Computed values

| Crystal | Symmetry | System | Functional | Result |
|---|---|---|---|---|
| CaSnS2 | P4/mmm | - | GGA-PBEsol | VRH shear modulus G 33.15 GPa; polycrystalline Young's modulus (Hill) 84.39 GPa; elastic stiffness constant C11 108.5 GPa; elastic stiffness constant C12 56.34 GPa; elastic stiffness constant C13 20.16 GPa; elastic stiffness constant C33 146.7 GPa |
| AuBS2 | I-42d | - | vdW-DF2 | V/N 17.6 A^3/atom |
| BaSr2ZrSn2O9 | P3m1 | - | HSE | computed minimum direct band gap 5.078 eV |
| Mg4NbPN6 | Cm | - | LAK | computed VBM–CBM gap 2.98 eV |
| zirconium disulfide (ZrS2) | R-3m | -0.5% equibiaxial strain in (0001) | rVV10 | V/N 23.1 A^3/atom |
| BaSrPH | P63mc | - | GGA-PBEsol | formation energy from the elements -0.85 eV per atom |
| BaZn5 | P6/mmm | - | GGA-PBEsol | electronic DOS in a window of about ±0.2 eV centered on the Fermi energy 0.474 states/eV per atom; unscreened plasma energy averaged over polarisation directions 5.400 eV; ab-plane unscreened plasma frequency 6.342 eV; unscreened plasma frequency along c 2.657 eV; bulk resistivity × MFP, directional mean 13.40 10⁻¹⁶ Ω m²; (ρλ)_ab 10.23 10⁻¹⁶ Ω m² |
| Al4CS2O2 | Cmc21 | - | HSE | density 2.443 g/cm³; mean nearest-neighbor separation 1.910 Å; lattice parameter along the a axis 6.329 Å; b 9.446 Å; unit-cell parameter c 9.827 Å; mean nearest-neighbour (NN) distance of oxygen for a coordination number of 3 1.829 Å |